PBEsol on r²SCAN geometries gives the recoil ejection of SiF3 from the surface of surface formed when 13.5 F atoms per nm² are added to clean Si(100) with p(2×2) dimer buckling (whole SiF3 group kicked along the outward surface normal, 1 Si–Si bond to the surface, group's Si atom 1.24 Å below the topmost atom, 1.18 nm² cell, 0 K) (remark: the same calculation in r2SCAN missed its lab check on differences between elements' cohesive energies) an unrelaxed removal energy of neutral SiF3 (all atoms fixed) of 3.03 eV.